Simulation summary

compound; space group; case; theory; remark; phonon mean free path at 50% cumulative thermal conductivity [nm]
ZnInGaO4; R3m; As on In's site, ordered model, neutral, 1e20 defects/cm³, 300 K, relaxation-time approximation; r²SCAN + T-matrix and Boltzmann transport; "this method missed its lab check; the real, disordered material conducts heat much less well"; 210